Computed values

crystal  case  functional  remark  result
reaction SiH4* + F* → SiH3* + HF* on Si-terminated tetragonal MoSi2(112) precovered with 16.9 F per nm²  in-plane cell area 1.24 nm²  harmonic transition-state theory on rev-vdW-DF2  this method missed its lab check on clean surfaces' barriers; the surface itself rearranges; the layer rearranges into a higher form than its reference, and a lower one may exist; the layer has a lower arrangement that the search missed; the layer rearranges into a lower form than its reference; may include a further rebuilding of the surface; the barrier may be too low, as DFT didn't follow the whole path  log10 of the reverse reaction rate per site in s⁻¹ at unit coverages and 300 °C 0.5
the reaction Al(N(CH3)2)* → Al* + N(CH3)2* on Al/Rh-terminated RhAl(110) precovered with 4.0 Cl per nm²  1.01 nm² cell  harmonic transition-state theory on rev-vdW-DF2  this method missed its lab check on clean surfaces' barriers; the layer rearranges into a higher form than its reference, and a lower one may exist; an adsorbed state may be short-lived; the barrier may be too high, as the path starts above the reactants' lowest state  log10 of the reverse reaction rate per site in s⁻¹ at unit coverages and 300 °C 10.3
CH2CH(CH2)NC(CH2)NC(CH2)CH2* → CH2C(CH2)NC(CH2)N* + CH2CHCH2* on the Ni/Si-terminated NiSi(010) surface (b < a < c)  -  harmonic transition-state theory on r2SCAN+rVV10//rev-vdW-DF2  the same calculation in rev-vdW-DF2 missed its lab check on barriers; the surface itself rearranges  log10 of the reverse reaction rate per site in s⁻¹ at unit coverages and 300 °C 4.9
reaction SiH4* + Cl* → SiH3* + HCl* on Si-terminated PtSi(011) (axes b < a < c) precovered with 6.3 Cl per nm²  in-plane cell area 1.58 nm²  harmonic transition-state theory on optB88-vdW//rev-vdW-DF2  the same calculation in rev-vdW-DF2 missed its lab check on clean surfaces' barriers; the surface itself rearranges; only an estimate, as no saddle converged  log10 of the reverse reaction rate per site in s⁻¹ at unit coverages and 300 °C 4.2
reaction Rh(MeCp)(chd)* + O* → Rh(chd)* + cyclo[C(CH3)(O)CHCHCHCH]* on Rh(100)  chd: 1,3-cyclohexadiene  harmonic transition-state theory on RPBE//rev-vdW-DF2  the path may rise further; only an estimate, as no saddle converged  log10 of the reverse reaction rate per site in s⁻¹ at unit coverages and 300 °C -1.8
the reaction Ir(MeCp)(cod)* + O* → Ir(cyclo[C(CH2)CHCHCHCH])(cod)* + OH* on Ir(111)  cod: 1,5-cyclooctadiene  harmonic transition-state theory on r2SCAN+rVV10//rev-vdW-DF2  the same calculation in rev-vdW-DF2 missed its lab check on barriers; an adsorbate's ring lies on the surface, and has nearly left its metal  log10 of the reverse reaction rate per site in s⁻¹ at unit coverages and 300 °C -19.9
chlorine transfer to the surface (SiCl4* → SiCl3* + Cl*) on tetragonal WSi2(112) with Si termination and an initial Cl adatom density of 4.8 nm⁻²  in-plane cell area 1.24 nm²  harmonic transition-state theory on r2SCAN+rVV10//rev-vdW-DF2  the same calculation in rev-vdW-DF2 missed its lab check on clean surfaces' barriers; the surface itself rearranges; the layer rearranges into a higher form than its reference, and a lower one may exist; the barrier may be too high, as the path starts above the reactants' lowest state  log10 of the reverse reaction rate per site in s⁻¹ at unit coverages and 300 °C -5.0
Co(TMEDA)Cl2* + Al* → Co(TMEDA)Cl* + AlCl* on Co(0001)  tmeda: tetramethylethylenediamine  harmonic transition-state theory on RPBE//rev-vdW-DF2  a pose with a barely broken bond is lower; only an estimate, as no saddle converged  log10 of the reverse reaction rate per site in s⁻¹ at unit coverages and 300 °C 3.9
reaction Ni(CH3CH(CH2)CH3)(tmeda)Cl* → Ni(CH3C(CH2)CH3)(tmeda)Cl* + H* on Al-terminated Ni2Al3(10-11)  tmeda: tetramethylethylenediamine  harmonic transition-state theory on r2SCAN+rVV10//rev-vdW-DF2  the same calculation in rev-vdW-DF2 missed its lab check on barriers; may include the slab's own magnetism; a pose with a barely broken bond is lower; further bonds break past the saddle  log10 of the reverse reaction rate per site in s⁻¹ at unit coverages and 300 °C 4.6
reaction MoCp2Cl2* + H* → MoCp2Cl* + HCl* on Mo(110)  -  harmonic transition-state theory on rev-vdW-DF2  this method missed its lab check on barriers; an adsorbate's ring lies on the surface, and has nearly left its metal; the barrier may be far too high, as the path may not begin at the reactant's lowest pose; the path's real top is probably higher; probably too high; only an estimate, as no saddle converged  log10 of the reverse reaction rate per site in s⁻¹ at unit coverages and 300 °C -22.0
cleavage of SiH4* into SiH3* + H* on a CoSi2(111) slab terminated by Si and pre-covered by 6.3 CH2CHCH2 per nm²  in-plane cell area 1.12 nm²  harmonic transition-state theory on rev-vdW-DF2  this method missed its lab check on clean surfaces' barriers; the surface itself rearranges; the layer rearranges into a higher form than its reference, and a lower one may exist; the barrier may be too high, as the path starts above the reactants' lowest state; the search may have missed a lower arrangement of the layer; the barrier may be too low, as DFT didn't follow the whole path  log10 of the reverse reaction rate per site in s⁻¹ at unit coverages and 300 °C -2.4
formation of CH2CCHCCH* and O* from CH2C(O)CHCCH* on the Al/Ir-terminated IrAl(110) slab with Al preadsorbed at an areal density of 11.7 nm⁻²  in-plane cell area 1.02 nm²  harmonic transition-state theory on optB88-vdW//rev-vdW-DF2  the same calculation in rev-vdW-DF2 missed its lab check on clean surfaces' barriers; the surface itself rearranges; an adsorbed state may be short-lived  log10 of the reverse reaction rate per site in s⁻¹ at unit coverages and 300 °C -5.3
reaction Ru(cymene)* + O* → Ru(cyclo[C(CH(CH3)2)CHCHC(CH2)CHCH])* + OH* on Ru(0001)  cymene: p-cymene  harmonic transition-state theory on optB88-vdW//rev-vdW-DF2  the same calculation in rev-vdW-DF2 missed its lab check on barriers; an adsorbate's ring lies on the surface, and has nearly left its metal; no saddle, and the path may rise further  log10 of the reverse reaction rate per site in s⁻¹ at unit coverages and 300 °C 4.2
reaction Al(CH3)3* → Al(CH3)2* + CH3* on Al-terminated RuAl(100) precovered with 2.5 (EtCp) per nm²  in-plane cell area 1.61 nm²  harmonic transition-state theory on optB88-vdW//rev-vdW-DF2  the same calculation in rev-vdW-DF2 missed its lab check on clean surfaces' barriers; the layer rearranges into a higher form than its reference, and a lower one may exist; an adsorbed state may be short-lived; the barrier may be far too high, as the path may not begin at the reactant's lowest pose; the saddle has no imaginary mode on a rigid slab; the search may have missed a lower arrangement of the layer  log10 of the reverse reaction rate per site in s⁻¹ at unit coverages and 300 °C 9.1
reaction dmap* → CH3N(CH3)CH2C(CH3)O* + H* on Al/Ni-terminated NiAl(110) precovered with 6.4 O per nm²  0.94 nm² cell, dmap: 1-dimethylamino-2-propoxide  harmonic transition-state theory on RPBE//rev-vdW-DF2  the surface itself rearranges; the layer rearranges into a higher form than its reference, and a lower one may exist; the barrier may be too high, as the path starts above the reactants' lowest state; the search may have missed a lower arrangement of the layer  log10 of the reverse reaction rate per site in s⁻¹ at unit coverages and 300 °C 12.1
SiCl4(ads) → SiCl3(ads) + Cl(ads) on Si-terminated NiSi2(111) at an Cl precoverage of 5.2 nm⁻²  in-plane cell area 1.15 nm²  harmonic transition-state theory on RPBE//rev-vdW-DF2  -  log10 of the reverse reaction rate per site in s⁻¹ at unit coverages and 300 °C 1.2; log₁₀ of the reaction probability per gas-surface collision at 300 °C, without blocking by the layer -20.3